DFT results

1T-tin diselenide, atomically thin sheet, 2 layers | r2SCAN meta-GGA | computed E_gap: 0.9 eV [measured: bulk SnSe2 (P-3m1): band gap 1.0 eV]